DFT results

Q: What does transition-state theory with Eckart tunneling on ωB97M-V//ωB97X-D3(BJ) give for the protolysis reaction ZrCl₄(g) + HN(CH₃)₂(g) → Zr(N(CH₃)₂)Cl₃(g) + HCl(g) (remark: this method missed its lab check on rates)?
A: The log10 k at 100 °C (high-pressure limit, k in cm³ molecule⁻¹ s⁻¹) is -21.6, the log10 k at 200 °C (high-pressure limit, k in cm³ molecule⁻¹ s⁻¹) is -19.9, the log10 k at 300 °C (high-pressure limit, k in cm³ molecule⁻¹ s⁻¹) is -18.8 and the log10 k at 400 °C (high-pressure limit, k in cm³ molecule⁻¹ s⁻¹) is -18.0.

Task: estimate the transition-state theory with Eckart tunneling on PW6B95-D3(BJ)//ωB97X-D3(BJ) result for the bimolecular metathesis of gaseous Si(CH₃)₃(N(CH₃)₂) and AlCl₃ to gaseous SiCl(CH₃)₂(N(CH₃)₂) and Al(CH₃)Cl₂ (remark: not checked against measurements; the pair may be trapped as a complex).
Answer: log10 k at 400 °C (high-pressure limit, k in cm³ molecule⁻¹ s⁻¹) -19.5